Computed values

According to HSEsol, MgPtPdSn (F-43m) has a calculated band gap Eg of 0.00 eV.